Simulation summary

Pb₅S₂SeTe₂ (space group R3̄m, rhombohedral) by PET-MAD-S 1.6 (machine-learned potential) -> Voigt–Reuss–Hill shear modulus 23.34 GPa, modulus of elasticity (Hill average) 60.04 GPa, single-crystal elastic constant C11 76.59 GPa, single-crystal elastic constant C12 26.46 GPa, single-crystal elastic constant C13 37.61 GPa, single-crystal elastic constant C33 64.60 GPa
PbGeSi₃ (space group Imm2, orthorhombic) by PET-OMat-S (machine-learned potential) -> Voigt–Reuss–Hill shear modulus 37.21 GPa, modulus of elasticity (Hill average) 92.31 GPa, Poisson's ratio from the Hill-averaged bulk and shear moduli 0.240, aggregate compressional wave velocity VP 4.715 km s⁻¹, transverse acoustic velocity vT in polycrystalline form 2.756 km s⁻¹, ΘD (elastic) 312.5 K
Mg2Zn4Se5S (space group P1) by PET-OMat-S (machine-learned potential) -> Voigt–Reuss–Hill shear modulus 23.31 GPa, modulus of elasticity (Hill average) 60.99 GPa, Poisson's ratio from the Hill-averaged bulk and shear moduli 0.308, aggregate compressional wave velocity VP 4.458 km s⁻¹, transverse acoustic velocity vT in polycrystalline form 2.347 km s⁻¹, ΘD (elastic) 270.5 K
In₃ScO₆ (space group R3̄, rhombohedral) by DFT-PBEsol -> Voigt–Reuss–Hill shear modulus 60.14 GPa, modulus of elasticity (Hill average) 160.4 GPa, single-crystal elastic constant C11 253.6 GPa, single-crystal elastic constant C12 118.5 GPa, single-crystal elastic constant C13 125.9 GPa
AgTi₇ (space group Fm3̄m, cubic) by MACE-MPA-0 (machine-learned potential) -> Voigt–Reuss–Hill shear modulus 23.97 GPa, modulus of elasticity (Hill average) 67.27 GPa, single-crystal elastic constant C11 121.5 GPa, single-crystal elastic constant C12 113.0 GPa, single-crystal elastic constant C44 60.90 GPa, Poisson's ratio from the Hill-averaged bulk and shear moduli 0.403
Nb₆MnMg (space group Pm3̄, cubic), on the lattice of Nb6MnAl by DFT-PBEsol -> Voigt–Reuss–Hill shear modulus 64.01 GPa, modulus of elasticity (Hill average) 172.5 GPa, single-crystal elastic constant C11 346.2 GPa, single-crystal elastic constant C12 110.0 GPa, single-crystal elastic constant C44 41.40 GPa, Poisson's ratio from the Hill-averaged bulk and shear moduli 0.348
Au₃NbSeTe₃ (space group R3m, rhombohedral) by MACE-MPA-0+D3(BJ) (machine-learned potential) -> Voigt–Reuss–Hill shear modulus 14.74 GPa, modulus of elasticity (Hill average) 38.32 GPa, single-crystal elastic constant C11 53.01 GPa, single-crystal elastic constant C12 22.97 GPa, single-crystal elastic constant C13 22.08 GPa, single-crystal elastic constant C33 47.07 GPa
Cd5ZnS3Te3 (space group Cm) by MACE-MPA-0 (machine-learned potential) -> Voigt–Reuss–Hill shear modulus 14.86 GPa, modulus of elasticity (Hill average) 39.78 GPa, Poisson's ratio from the Hill-averaged bulk and shear moduli 0.338, aggregate compressional wave velocity VP 3.447 km s⁻¹, transverse acoustic velocity vT in polycrystalline form 1.703 km s⁻¹, ΘD (elastic) 183.4 K